Calculated properties

Ag$_{3}$SBr (space group R3), at the lattice parameters of Ag$_{3}$SI by PBEsol => electron effective mass m* 0.18 m_e